Calculated properties

Within r2SCAN, ZrAgIn in #62 is found to have a net magnetic moment μ of 0.00 μB/atom.
Within r2SCAN, Cu3Sc2AlO6 in #193 is found to have a net magnetic moment μ of 0.00 μB/atom.
Ru3O3F8 in #124 was studied in r2SCAN, where its maximum atomic magnetic moment μ_max equals 1.17 Bohr magnetons, its magnetisation μ0M equals 0.00 T and its energy of the lowest non-ferromagnetic order relative to the ferromagnetic state equals -149 meV per magnetic atom.
Within HSE06, Sr2HfTiO6 in P21/c is found to have a formation energy per atom of -3.35 eV per atom.
Within r2SCAN, In6Zr9N13 in R3m is found to have an average volume per atom of 15.3 Å³ per atom.
Mg2Zn in #147 was studied in r2SCAN, where its average volume per atom equals 19.2 Å³ per atom.
MgCu2-type ScFe2 was studied in PBEsol, where its bulk elastic modulus equals 155 GPa.
Within B3LYP, LiCu15InB15S32 in #1 is found to have an average volume per atom of 15.2 Å³ per atom.
Within r2SCAN+rVV10, Zn4SeS3 in P-43m is found to have a formation energy per atom of -0.93 eV per atom.
Within r2SCAN, ZnSc3InGa4TiO15 in #5 is found to have a bulk elastic modulus of 151 GPa.
Cs8Fe8SnSi15O48 in P1 was studied in r2SCAN+U, where its modulus of rigidity (G) equals 20 GPa and its Young's modulus E equals 51 GPa.
Within r2SCAN, V3TcMn2 in Cmmm is found to have a net magnetic moment μ of 0.05 μB/atom.